wolframite-type gallium tantalate (#13), +1% uniaxial deformation along [100], cell otherwise fixed
functional: HSE06+BSE
refractive index at 589 nm with excitons: 2.266

Mg₃ZnO₄ (#123)
functional: HSE06+BSE
refractive index at 589 nm with excitons: 1.899

ZnTa2O6 (P42/mnm), -1.5% uniaxial strain along [001]
functional: HSE06+BSE
refractive index at 589 nm with excitons: 2.394

Rb₂Li₂ZnCdSe₄ (#21)
functional: G0W0+BSE
refractive index at 589 nm with excitons: 2.385